{"formula": "Co", "sg": "Fm-3m", "case": "Br–vacancy complex, 1 bar Br2 atmosphere, ferromagnetic host with equilibrium vacancy content, ignoring any compound formation", "xc": "RPBE", "remark": "not checked against measurements", "base-10 logarithm of the solid solubility of bromine at 100 °C in atoms per matrix atom": -46.4, "base-10 logarithm of the solid solubility of bromine at 400 °C in atoms per matrix atom": -27.4, "base-10 logarithm of the solid solubility of bromine at 800 °C in atoms per matrix atom": -18.6}
{"formula": "PtAl2", "sg": "Fm-3m", "case": "interstitial Br, Br pushes one Pt aside and takes its lattice position, Br2 atmosphere at 1 bar, barring compound formation", "xc": "r2SCAN+rVV10 on rescaled r2SCAN geometries", "remark": "not checked against measurements; the lowest interstitial has a host atom off its site, which may take a high barrier to reach; in the undisturbed crystal it would dissolve less, bind to vacancies much more strongly and perhaps move faster", "base-10 logarithm of the solid solubility of bromine at 100 °C in atoms per matrix atom": -16.5, "base-10 logarithm of the solid solubility of bromine at 400 °C in atoms per matrix atom": -10.8, "base-10 logarithm of the solid solubility of bromine at 800 °C in atoms per matrix atom": -8.1}
{"formula": "Pd", "sg": "Fm-3m", "case": "interstitial Br, p(Br2) = 1 bar, compound formation neglected", "xc": "RPBE on rescaled r2SCAN geometries", "remark": "not checked against measurements; run without spin, though r2SCAN would give the crystal moments; the small cell strains the interstitial, raising its energy", "base-10 logarithm of the solid solubility of bromine at 100 °C in atoms per matrix atom": -59.9, "base-10 logarithm of the solid solubility of bromine at 400 °C in atoms per matrix atom": -35.5, "base-10 logarithm of the solid solubility of bromine at 800 °C in atoms per matrix atom": -24.1}
{"formula": "W", "sg": "Pm-3n", "case": "interstitial Br, p(Br2) = 1 bar, compound formation neglected", "xc": "r²SCAN", "remark": "not checked against measurements", "base-10 logarithm of the solid solubility of bromine at 100 °C in atoms per matrix atom": -130.2, "base-10 logarithm of the solid solubility of bromine at 400 °C in atoms per matrix atom": -74.6, "base-10 logarithm of the solid solubility of bromine at 800 °C in atoms per matrix atom": -48.7}